{"compound": "As2 Ga7 P5", "space_group": "R3m, no. 160", "method": "DFT-PBEsol", "calculated minimum direct energy gap [eV]": 1.069}
{"compound": "Mg2 N2 Zn1", "space_group": "I4/mmm, no. 139", "system": "under uniaxial strain of +2% in the [100] direction, other dimensions fixed", "method": "PBE0-1/3", "calculated minimum direct energy gap [eV]": 2.662}
{"compound": "Mg2 S1 Te3 Zn2", "space_group": "Cm, no. 8", "method": "B3LYP", "calculated minimum direct energy gap [eV]": 2.379}
{"compound": "Al2 As1 P1", "space_group": "P-4m2, no. 115", "system": "uniaxial [001] strain of -1.2%", "method": "AM05", "calculated minimum direct energy gap [eV]": 1.356}
{"compound": "Cu2 La1 O4 Sc1", "space_group": "P-3m1, no. 164", "method": "mBEEF", "calculated minimum direct energy gap [eV]": 2.627}
{"compound": "hafnium disulfide", "space_group": "Pa-3, no. 205", "method": "DFT (LDA)", "calculated minimum direct energy gap [eV]": 0.441}
{"compound": "Ag1 C2 Na1", "space_group": "P4/mmm, no. 123", "method": "DFT-HSE06", "calculated minimum direct energy gap [eV]": 2.840}
{"compound": "Be4 C1 N8 Si3", "space_group": "C2, no. 5", "system": "uniaxial [001] strain of -1.2%", "method": "DFT-HSE06", "calculated minimum direct energy gap [eV]": 4.934}
{"compound": "Ag1 Cl6 Ir1 K2", "space_group": "P-3m1, no. 164", "method": "M06-HF", "remark": "doubtful: the step to a band edge, which was taken from another method's bands, may not hold here", "calculated minimum direct energy gap [eV]": 9.353}
{"compound": "pyrite-type magnesium fluoride", "system": "at 8 gigapascals", "experiment": "MgF2 (P42/mnm) at ambient pressure: band gap = 12.2 eV", "method": "DFT-HSE06", "calculated minimum direct energy gap [eV]": 9.935}
{"compound": "tetragonal zircon bismuth vanadate", "space_group": "I4_1/amd, no. 141", "system": "under uniaxial strain of +4.5% in the [001] direction, other dimensions fixed", "method": "r2SCAN50", "calculated minimum direct energy gap [eV]": 6.793}
{"compound": "lanthanum oxytelluride", "space_group": "I4/mmm, no. 139", "system": "uniaxial [110] strain of +0.75%", "method": "DFT-PBEsol", "calculated minimum direct energy gap [eV]": 2.116}